Calculated properties

We ran HSE06 on Mg4(CN2)N2 (Pnma) and found that its energy of formation is -0.64 eV/atom.
We ran r2SCAN on Rb2Os2O9 (P1) and found that its energy of formation is -1.32 eV/atom.
We ran HSE06 on SrLa4O7 (C2/m) and found that its energy of formation is -3.30 eV/atom.
When NiRhAs (P4/nmm) is calculated with r2SCAN, the energy of formation is -0.43 eV/atom.
We ran HSE06 on Bi2O3 (Fd-3m) (no spin) and found that its energy of formation is -1.09 eV/atom. Measurements on Bi2O3 (P21/c) find a formation enthalpy of -577 kJ/mol (298 K).
When LiSrCaAlO4 (P21) is calculated with r²SCAN+rVV10, the energy of formation is -3.02 eV/atom.
We ran r2SCAN on TlSr2ScV2O10 (P-1) and found that its energy of formation is -2.79 eV/atom.
When RuVO2F6 (P1) is calculated with r²SCAN+rVV10, the energy of formation is -2.29 eV/atom.